Q: What does r2SCAN+rVV10 give for the reaction SiH3(NiPr2) → SiH3* + NiPr2* (dissociative adsorption) on (2×2)-O/Ru(0001) with 1/4 ML of O at hcp sites (1.01 nm² cell)?
A: The ΔZPE‡ (transition state minus adsorbed state) is -0.12 eV, the ΔZPE of the transition state relative to the separated reactants is -0.13 eV and the ZPE shift of the initial-state adsorption energy (before reaction) is 0.00 eV.